r2SCAN+rVV10 predicts that ordered AlAs0.5P0.5 (P-4m2) has a LTC in the direction of easiest heat flow at 300 K from the phonon Boltzmann equation at the r2SCAN level of 69.11 W m⁻¹ K⁻¹.